We ran PBE+U on SrPbCrNbO6 (F-43m) and found that its net magnetization is 0.3 μB/atom.

We ran LDA (VWN) on B2 MnPd (ε = +2% along [001], all other strain components zero) and found that its net magnetization is 0.0 μB/atom.

We ran AM05 on CrRuCN (R3m) (on the lattice of CrMoCN) and found that its net magnetization is 0.3 μB/atom.

When NiFe5Pt2 (Cmmm) is calculated with PBE, the net magnetization is 1.9 μB/atom.